How well do first-principles methods describe ZnSe2O5 (Pbcn)?

Formation energy: calculated: r2SCAN+rVV10 -1.064 eV/atom; GGA-PBEsol -0.997 eV/atom; r²SCAN -1.016 eV/atom; r2SCAN+D4 -1.059 eV/atom; MACE-MPA-0 (machine-learned potential) -1.098 eV/atom | measured: -888.3 kJ/mol, or -1.151 eV/atom (formation enthalpy, single crystal, 298.15 K, solution calorimetry)